Computed values

bare molybdenum(110), reaction MoO2Cl2 → MoO2Cl* + Cl* at a full inhibitor layer of phenol (bound by phenol → C6H5O* + ½ H2; 2.6 per nm²), 1.54 nm² supercell, gas pressure 10 Pa
functional: transition-state theory on optB88-vdW//r²SCAN+rVV10
remark: not checked against measurements; from a constrained structure, not a true saddle; with estimated vibrations
log10 k_fwd (k_fwd in s⁻¹, adsorbed reactant) at 400 °C: 6.0

amorphous HfO2 with 6.7×10¹⁴ OH/cm², reaction O-[C3H9Si]* + Hf(NMe2)4 → O-Hf(NMe2)3* + [C3H9Si]NMe2 (Hf(NMe2)4 = tetrakis(dimethylamido)hafnium) at a full inhibitor layer of chlorotrimethylsilane (bound by SiMe3Cl + H* → SiC3H9* + HCl; 2.5 per nm²), 1.19 nm² supercell, gas pressure 10 Pa
functional: transition-state theory on rev-vdW-DF2//r²SCAN+rVV10
remark: not checked against measurements; an unconfirmed saddle; one patch of a glass that a learned potential made; other bonds change too; with estimated vibrations
log10 k_fwd (k_fwd in s⁻¹, adsorbed reactant) at 250 °C: -10.9

amorphous Si3N4 film surface with NH2 and NH site densities of 4.3 and 4.3 nm⁻², respectively, reaction [C2H3O2]* + Hf(OtBu)4 → OtBu* + [C2H3O2]Hf(OtBu)3 (Hf(OtBu)4 = tetrakis(tert-butoxo)hafnium) at a full inhibitor layer of acetic acid (bound by AcOH + NH2* → C2H3O2* + NH3; 4.3 per nm²), 1.16 nm² supercell, gas pressure 10 Pa
functional: transition-state theory on optB88-vdW//r²SCAN+rVV10
remark: not checked against measurements; a higher saddle may lie on the way; crowded by its periodic images; from a constrained structure, not a true saddle; its edge-sharing tetrahedra may be unusually reactive; one patch of a glass that a learned potential made; the slab has a lower form; with estimated vibrations
log10 k_fwd (k_fwd in s⁻¹, adsorbed reactant) at 250 °C: -16.1

bare Ru(0001), reaction EtOH → OEt* + H* (by O-H scission; EtOH = ethanol), 1.01 nm² cell, gas at 10 Pa
functional: transition-state theory on optB88-vdW//r²SCAN+rVV10
remark: r2SCAN+rVV10 missed its lab check on sticking probabilities; with estimated vibrations
log10 k_fwd (k_fwd in s⁻¹, adsorbed reactant) at 250 °C: 7.5

bare tungsten(110), reaction [C5H7O2]* + MoOF4 → F* + [C5H7O2]MoOF3* at a full inhibitor layer of acetylacetone (enol) (bound by Hacac → C5H7O2* + ½ H2; 2.7 per nm²), 1.48 nm² supercell, gas pressure 10 Pa
functional: transition-state theory on optB88-vdW//r²SCAN+rVV10
remark: not checked against measurements; an unconfirmed saddle; the adsorbed precursor is ionized, so this holds only at about one per cell; with estimated vibrations
log10 k_fwd (k_fwd in s⁻¹, adsorbed reactant) at 400 °C: 3.5

dried amorphous SiO2, with strained, exposed Si and 1.4 free OH per nm², reaction AsH3 → AsH2* + H* (opening one of the surface's Si-O bonds), 1.45 nm² cell, gas at 10 Pa
functional: transition-state theory on rev-vdW-DF2//r²SCAN+rVV10
remark: this method missed its lab check on sticking probabilities; one patch of a glass that a learned potential made; the slab has a lower form; with estimated vibrations
log10 k_fwd (k_fwd in s⁻¹, adsorbed reactant) at 250 °C: 0.9

amorphous Al2O3 with 7.2×10¹⁴ OH/cm², reaction MoOF4 → MoOF3* + F* at a full inhibitor layer of acetylacetone (enol) (bound by Hacac + OH* → C5H7O2* + H2O; 3.6 per nm²), less one molecule per cell,, 1.11 nm² supercell, gas pressure 10 Pa
functional: transition-state theory on HSE06-D3(BJ)//r²SCAN+rVV10
remark: not checked against measurements; from a constrained structure, not a true saddle; one patch of a glass that a learned potential made; the slab has a lower form; the true top may be higher; with estimated vibrations
log10 k_fwd (k_fwd in s⁻¹, adsorbed reactant) at 400 °C: 10.8

Si(100)-(2×1), with one H on each dimer atom, reaction TiBr4 → TiBr3* + Br* (opening one of the surface's Si-Si bonds), 1.18 nm² cell, gas at 10 Pa
functional: transition-state theory on HSE06-D3(BJ)//r²SCAN+rVV10
remark: r2SCAN+rVV10 missed its lab check on sticking probabilities; with estimated vibrations
log10 k_fwd (k_fwd in s⁻¹, adsorbed reactant) at 250 °C: -0.2

hydroxylated m-ZrO2(-111) with 4.5 × 10¹⁴ bridging OH/cm², reaction O-[C4H12NSi]* + MoO2Cl2 → O-MoOCl2(O[C4H12NSi])* at a full inhibitor layer of bis(dimethylamino)dimethylsilane (bound by SiMe2(NMe2)2 + H* → SiC4H12N* + C2H7N; 2.3 per nm²), 1.33 nm² supercell, gas pressure 10 Pa
functional: transition-state theory on HSE06-D3(BJ)//r²SCAN+rVV10
remark: not checked against measurements; from a constrained structure, not a true saddle; the reference layer relaxed to a lower form; the top may be a constrained point on the way into the layer; with estimated vibrations
log10 k_fwd (k_fwd in s⁻¹, adsorbed reactant) at 400 °C: -0.1

amorphous InGaZnO4 with 6.9×10¹⁴ OH/cm², reaction O-H* + HfCl4 → O-HfCl3* + HCl at a full inhibitor layer of (dimethylamino)trimethylsilane (bound by SiMe3(NMe2) + H* → SiC3H9* + C2H7N; 3.4 per nm²), less one molecule per cell,, 1.16 nm² supercell, gas pressure 10 Pa
functional: transition-state theory on rev-vdW-DF2//r²SCAN+rVV10
remark: not checked against measurements; from a constrained structure, not a true saddle; one patch of a glass that a learned potential made; the rate leaves out the wait in a deeper state, so may be far too fast; the slab has a lower form; the top may be a constrained point on the way into the layer; with estimated vibrations
log10 k_fwd (k_fwd in s⁻¹, adsorbed reactant) at 250 °C: 7.9

amorphous Ta2O5 with 4.7×10¹⁴ OH/cm², reaction BuPO3H2 → O2P(OH)Bu* + H* (by O-H scission; BuPO3H2 = butylphosphonic acid), 1.27 nm² supercell, gas pressure 10 Pa
functional: transition-state theory on ωB97M-V//r²SCAN+rVV10
remark: r2SCAN+rVV10 missed its lab check on sticking probabilities; one patch of a glass that a learned potential made; the slab has a lower form; with estimated vibrations
log10 k_fwd (k_fwd in s⁻¹, adsorbed reactant) at 250 °C: 10.4

bare TiN(100), reaction Mo(C6H6)2 → C12H11Mo* + H* (by C-H scission, on the surface's metal atoms) at a full inhibitor layer of acetic acid (bound by AcOH → C2H3O2* + ½ H2; 5.6 per nm²), 1.78 nm² cell, gas at 10 Pa
functional: transition-state theory on optB88-vdW//r²SCAN+rVV10
remark: not checked against measurements; from a constrained structure, not a true saddle; with estimated vibrations
log10 k_fwd (k_fwd in s⁻¹, adsorbed reactant) at 250 °C: -30.0